hexagonal SrTl2P2 [No. 194] | TM | volume 27 Å³/atom
monoclinic AlGa3Te3Se [No. 8] | r2SCAN+D3(BJ) | volume 29 Å³/atom